Calculated properties

The reaction O-H* + TiBr4 → O-TiBr3* + HBr at a full inhibitor layer of (dimethylamino)trimethylsilane (bound by SiMe3(NMe2) + H* → SiC3H9* + C2H7N; 2.8 per nm²), less one molecule per cell, on amorphous SiO2 surface bearing 4.1 OH groups per nm² (1.45 nm² slab cell, gas phase at 10 Pa) was studied in transition-state theory on r2SCAN+rVV10 (remark: not checked against measurements; one patch of a glass that a learned potential made; the slab has a lower form; with estimated vibrations), where its log10[k_des(product) (s⁻¹)] at 400 °C equals 13.1 and its log10 of the reaction probability at 400 °C equals -6.4.